First-principles data

Formula & Symmetry & Case & Functional & Remark & Electron effective mass [m_e] \\
\hline
tetragonal Cs2SnBrClI4 & I4mm & - & DFT-PBE & doubtful: the gap is so narrow that the bands may be inverted & 0.29 \\
rhombohedral BiSbTe3 & R3m & 2D form, 2 layers & SCAN & - & 0.09 \\
orthorhombic Hf2Ti4SiGeO16 & I222 & - & DFT-PBEsol & doubtful & 0.88 \\
MnAsPO6 & P312 & - & DFT-PBEsol & - & 0.41 \\
monoclinic In3GaTe2Se2 & Cm & 2D form, 2 layers & PBE+D3(BJ) & - & 0.16 \\
half-Heusler ZrCoSb & F-43m & - & DFT-r2SCAN & - & 1.66 \\
CuI & P4/nmm & sheet, 1 layer & r²SCAN+D3(BJ) & - & 0.35 \\
trigonal Ga2TeSe & P3m1 & 2D form, 4 layers & PBE+D3(BJ) & - & 0.13 \\
rhombohedral Hf2Ge3SiN8 & R-3m & - & DFT-PBEsol & - & 0.67 \\
monoclinic In3GaSe3S & Pm & - & PBE+D3(BJ) & - & 0.08 \\
monoclinic B12P6As3BiSb2 & Pm & - & DFT-r2SCAN & - & 0.30 \\
Ga4AlIn3O12 & R3 & - & DFT-PBEsol & - & 0.19 \\
alpha-aluminum arsenate & - & - & revPBE+D3(BJ) & - & 0.58 \\
TaAsO5 & P4/nmm & - & DFT (LDA) & - & 0.66 \\
hexagonal BaSrH3NO6 & P-6 & - & PW91 & - & 3.12 \\
tetragonal cesium hexachlorostannate (Cs2SnCl6) & I4/mmm & - & PBE+D3(BJ) & - & 0.56 \\